Computed values

| crystal | symmetry | system | method | d_min(Cl-N) [angstrom] | d_min(Cl-Zr) [angstrom] | d(Cl–V_N) with the vacancy at the nearest ideal N site [angstrom] |
|---|---|---|---|---|---|---|
| ZrN | Fm-3m | interstitial Cl, most stable site, Cl takes a site of N and pushes that atom out, Cl next to 4 N and 6 Zr, host N displaced off the lattice sites | DFT-r2SCAN | 2.34 | 2.41 | 0.37 |